1. m-HfO$_2$, interstitial Fe atom: hybrid DFT (HSE06) (remark: a lower state may be missing; this method missed its lab check on levels) zero-phonon line for hole capture in charge state +1 3.45 eV, structural relaxation energy after a defect of charge +1 captures a hole 0.97 eV, avg. phonon energy (h⁺ capture at q = +1) 61 meV, S (Huang–Rhys, lower bound) for h⁺ capture at q = +1 16.0, classical activation barrier to radiationless hole capture at a centre of charge +1 1.59 eV, peak photon energy emitted if hole capture by the +1 charge state is radiative 2.48 eV
2. cubic ordered In$_{0.75}$Al$_{0.25}$As (P$\bar{4}$3m), interstitial Ni atom, an ordered alloy: r²SCAN+rVV10 with HSE06 band edges (remark: a lower state may be missing) zero-phonon line for hole capture in charge state 0 0.54 eV
3. hawleyite (CdS), substitutional Ti on the Cd site: DD-RSH-CAM (remark: this method missed its lab check on levels) zero-phonon line energy E$_{ZPL}$ for capture of an electron by the defect with charge +2 1.83 eV, relaxation energy for electron capture in charge state +2 0.60 eV, mean phonon energy of the q → q − 1 electron-capture transition with q = +2 40 meV, lower bound on the HR factor for electron capture at charge +2 15.0, classical electron capture barrier ΔE$_b$ (initial charge +2) 0.62 eV, luminescence band maximum for radiative capture of an electron by the defect with charge +2 1.22 eV
4. InAl7N8 (Cm), Ti on Al's site, an ordered alloy, on the 4b site with 4 N neighbours at a mean 1.90 Å: r²SCAN with HSE06 band edges (remark: this method missed its lab check on levels) zero-phonon line for hole capture in charge state 0 3.60 eV, structural relaxation energy after a defect of charge 0 captures a hole 0.78 eV, avg. phonon energy (h⁺ capture at q = 0) 81 meV, S (Huang–Rhys, lower bound) for h⁺ capture at q = 0 9.6, classical activation barrier to radiationless hole capture at a centre of charge 0 2.54 eV, FWHM at room temperature of the luminescence from hole capture by a centre of charge 0 0.62 eV
5. AlSb, substitutional S on the Sb site: DD-RSH-CAM (remark: this method missed its lab check on levels) zero-phonon line for hole capture in charge state 0 1.47 eV, structural relaxation energy after a defect of charge 0 captures a hole 0.10 eV, peak photon energy emitted if hole capture by the 0 charge state is radiative 1.37 eV, FWHM at room temperature of the luminescence from hole capture by a centre of charge 0 0.17 eV
6. rhombohedral ZnInGaO$_4$ (R3m), substitutional Cr on the Ga site: hybrid DFT (HSE06) (remark: this method missed its lab check on levels) zero-phonon line for hole capture in charge state 0 1.59 eV, structural relaxation energy after a defect of charge 0 captures a hole 1.21 eV, avg. phonon energy (h⁺ capture at q = 0) 71 meV, S (Huang–Rhys, lower bound) for h⁺ capture at q = 0 17.0, classical activation barrier to radiationless hole capture at a centre of charge 0 0.03 eV
7. 2H-WS2 (P63/mmc), As on W's site: r²SCAN+rVV10 with HSE06 band edges (remark: this method missed its lab check on levels) zero-phonon line energy E$_{ZPL}$ for capture of an electron by the defect with charge 0 1.16 eV, relaxation energy for electron capture in charge state 0 0.02 eV, PL band width W(300 K) for electron capture by the 0 state 0.08 eV
8. monoclinic Ga$_2$O$_3$, interstitial Mn atom: r²SCAN with HSE06 band edges (remark: a lower state may be missing; an unsure finite-size correction) zero-phonon line energy E$_{ZPL}$ for capture of an electron by the defect with charge +4 2.24 eV, relaxation energy for electron capture in charge state +4 1.23 eV, PL band width W(300 K) for electron capture by the +4 state 0.73 eV
9. polar orthorhombic ZrO$_2$, substitutional Ag on the Zr site: hybrid DFT (HSE06) zero-phonon line energy E$_{ZPL}$ for capture of an electron by the defect with charge -2 2.85 eV, relaxation energy for electron capture in charge state -2 1.09 eV, mean phonon energy of the q → q − 1 electron-capture transition with q = -2 65 meV, lower bound on the HR factor for electron capture at charge -2 16.7, classical electron capture barrier ΔE$_b$ (initial charge -2) 0.72 eV, luminescence band maximum for radiative capture of an electron by the defect with charge -2 1.77 eV
10. α-Si$_3$N$_4$ (P31c), substitutional Li on the Si site, on the 6c site with 4 N neighbours at a mean 1.74 Å: r²SCAN with HSE06 band edges + a polaron self-interaction correction (remark: an unsure finite-size correction; a charge may not be stable) zero-phonon line energy E$_{ZPL}$ for capture of an electron by the defect with charge -2 3.26 eV, relaxation energy for electron capture in charge state -2 0.98 eV, mean phonon energy of the q → q − 1 electron-capture transition with q = -2 86 meV, lower bound on the HR factor for electron capture at charge -2 11.5, classical electron capture barrier ΔE$_b$ (initial charge -2) 1.31 eV, PL band width W(300 K) for electron capture by the -2 state 0.71 eV
11. monoclinic As$_2$Se$_3$, substitutional P on the Se site, on the 4e site with 2 As neighbours at a mean 2.41 Å: r²SCAN+rVV10 with HSE06 band edges (remark: a charge may not be stable; this method missed its lab check on levels) zero-phonon line energy E$_{ZPL}$ for capture of an electron by the defect with charge 0 1.10 eV, relaxation energy for electron capture in charge state 0 0.26 eV, mean phonon energy of the q → q − 1 electron-capture transition with q = 0 24 meV, lower bound on the HR factor for electron capture at charge 0 11.0, classical electron capture barrier ΔE$_b$ (initial charge 0) 0.67 eV, PL band width W(300 K) for electron capture by the 0 state 0.28 eV
12. cubic ordered InAs$_{0.25}$P$_{0.75}$ (P$\bar{4}$3m), interstitial Mo atom, an ordered alloy: hybrid DFT (HSE06) (remark: a lower state may be missing; a charge may not be stable; this method missed its lab check on levels) zero-phonon line for hole capture in charge state +1 0.78 eV, structural relaxation energy after a defect of charge +1 captures a hole 0.17 eV, avg. phonon energy (h⁺ capture at q = +1) 22 meV, S (Huang–Rhys, lower bound) for h⁺ capture at q = +1 7.8, classical activation barrier to radiationless hole capture at a centre of charge +1 0.56 eV, peak photon energy emitted if hole capture by the +1 charge state is radiative 0.61 eV
13. hexagonal CdSe, substitutional Ti on the Cd site: r²SCAN+rVV10 with HSE06 band edges (remark: this method missed its lab check on levels) zero-phonon line energy E$_{ZPL}$ for capture of an electron by the defect with charge +2 0.79 eV, relaxation energy for electron capture in charge state +2 0.29 eV, mean phonon energy of the q → q − 1 electron-capture transition with q = +2 23 meV, lower bound on the HR factor for electron capture at charge +2 12.6, classical electron capture barrier ΔE$_b$ (initial charge +2) 0.21 eV, PL band width W(300 K) for electron capture by the +2 state 0.30 eV
14. cubic Y$_2$O$_3$ (Ia$\bar{3}$), interstitial Mg atom: DD-RSH-CAM (remark: a lower state may be missing; this method missed its lab check on levels) zero-phonon line for hole capture in charge state +1 5.77 eV, structural relaxation energy after a defect of charge +1 captures a hole 1.22 eV, avg. phonon energy (h⁺ capture at q = +1) 53 meV, S (Huang–Rhys, lower bound) for h⁺ capture at q = +1 23.1, classical activation barrier to radiationless hole capture at a centre of charge +1 4.25 eV, peak photon energy emitted if hole capture by the +1 charge state is radiative 4.55 eV
15. orthorhombic ordered Hf$_{0.5}$Zr$_{0.5}$O$_2$ (Cmmm), substitutional In on the Zr site: DD-RSH-CAM (remark: a lower state may be missing; this method missed its lab check on levels) zero-phonon line energy E$_{ZPL}$ for capture of an electron by the defect with charge 0 5.05 eV, relaxation energy for electron capture in charge state 0 1.60 eV, mean phonon energy of the q → q − 1 electron-capture transition with q = 0 48 meV, lower bound on the HR factor for electron capture at charge 0 33.5, classical electron capture barrier ΔE$_b$ (initial charge 0) 1.86 eV, luminescence band maximum for radiative capture of an electron by the defect with charge 0 3.45 eV
16. 3C-SiC (F-43m), Mn on C's site: hybrid DFT (HSE06) (remark: this method missed its lab check on levels) zero-phonon line for hole capture in charge state +1 1.55 eV, structural relaxation energy after a defect of charge +1 captures a hole 0.70 eV, avg. phonon energy (h⁺ capture at q = +1) 51 meV, S (Huang–Rhys, lower bound) for h⁺ capture at q = +1 13.6, classical activation barrier to radiationless hole capture at a centre of charge +1 0.26 eV, peak photon energy emitted if hole capture by the +1 charge state is radiative 0.85 eV
17. Si, interstitial Mn atom: r²SCAN with HSE06 band edges (remark: a lower state may be missing) zero-phonon line for hole capture in charge state 0 0.76 eV, structural relaxation energy after a defect of charge 0 captures a hole 0.08 eV, FWHM at room temperature of the luminescence from hole capture by a centre of charge 0 0.15 eV
18. 2H-MoS2 (P63/mmc), Ga on Mo's site: DD-RSH-CAM (remark: this method missed its lab check on levels) zero-phonon line energy E$_{ZPL}$ for capture of an electron by the defect with charge 0 1.02 eV, relaxation energy for electron capture in charge state 0 0.02 eV, luminescence band maximum for radiative capture of an electron by the defect with charge 0 1.00 eV, PL band width W(300 K) for electron capture by the 0 state 0.08 eV
19. alpha-quartz SiO$_2$, substitutional Pd on the Si site: hybrid DFT (HSE06) zero-phonon line energy E$_{ZPL}$ for capture of an electron by the defect with charge 0 5.11 eV, relaxation energy for electron capture in charge state 0 1.07 eV, mean phonon energy of the q → q − 1 electron-capture transition with q = 0 102 meV, classical electron capture barrier ΔE$_b$ (initial charge 0) 3.81 eV, luminescence band maximum for radiative capture of an electron by the defect with charge 0 4.04 eV, PL band width W(300 K) for electron capture by the 0 state 0.79 eV
20. h-BN, interstitial Mo atom: DD-RSH-CAM (remark: a lower state may be missing; this method missed its lab check on levels) zero-phonon line for hole capture in charge state 0 3.51 eV, structural relaxation energy after a defect of charge 0 captures a hole 0.31 eV, avg. phonon energy (h⁺ capture at q = 0) 139 meV, S (Huang–Rhys, lower bound) for h⁺ capture at q = 0 2.2, classical activation barrier to radiationless hole capture at a centre of charge 0 8.23 eV, peak photon energy emitted if hole capture by the 0 charge state is radiative 3.20 eV
21. yttrium aluminum garnet (Y$_3$Al$_5$O$_{12}$), interstitial N atom: r²SCAN with HSE06 band edges (remark: a lower state may be missing) zero-phonon line for hole capture in charge state -1 3.41 eV, structural relaxation energy after a defect of charge -1 captures a hole 1.34 eV, avg. phonon energy (h⁺ capture at q = -1) 71 meV, S (Huang–Rhys, lower bound) for h⁺ capture at q = -1 19.0, classical activation barrier to radiationless hole capture at a centre of charge -1 0.79 eV, FWHM at room temperature of the luminescence from hole capture by a centre of charge -1 0.78 eV
22. InP, substitutional K on the In site: DD-RSH-CAM (remark: a charge may not be stable; not converged with the cell's size) zero-phonon line for hole capture in charge state -1 0.80 eV, structural relaxation energy after a defect of charge -1 captures a hole 0.86 eV, avg. phonon energy (h⁺ capture at q = -1) 10 meV, S (Huang–Rhys, lower bound) for h⁺ capture at q = -1 89.0, classical activation barrier to radiationless hole capture at a centre of charge -1 0.00 eV
23. B-Nb$_2$O$_5$ (C2/c), substitutional Cl on the O site, on the 8f site with 2 Nb neighbours at a mean 1.94 Å: DD-RSH-CAM (remark: a lower state may be missing; this method missed its lab check on levels) zero-phonon line for hole capture in charge state 0 4.07 eV, structural relaxation energy after a defect of charge 0 captures a hole 0.89 eV, avg. phonon energy (h⁺ capture at q = 0) 85 meV, S (Huang–Rhys, lower bound) for h⁺ capture at q = 0 10.4, classical activation barrier to radiationless hole capture at a centre of charge 0 2.85 eV, peak photon energy emitted if hole capture by the 0 charge state is radiative 3.18 eV
24. ZrSiO4 (I41/amd), Au on Si's site: hybrid DFT (HSE06) zero-phonon line for hole capture in charge state -2 3.43 eV, structural relaxation energy after a defect of charge -2 captures a hole 1.05 eV, avg. phonon energy (h⁺ capture at q = -2) 65 meV, classical activation barrier to radiationless hole capture at a centre of charge -2 1.34 eV, peak photon energy emitted if hole capture by the -2 charge state is radiative 2.38 eV, FWHM at room temperature of the luminescence from hole capture by a centre of charge -2 0.67 eV